{"formula": "biaxially strained (+1.5%) clean Si(001)-(2×1)", "case": "neutral Al atom on Si's site, 2.44 nm² cell", "xc": "r2SCAN+rVV10", "remark": "a bare dimer is flat rather than buckled in some state; includes a rearrangement of the surface; on this stretched face a flat dimer may be lower", "mean length of the Al atom's bonds to the host (in the fourth atomic layer (under a dimer row)) [Å]": 2.49}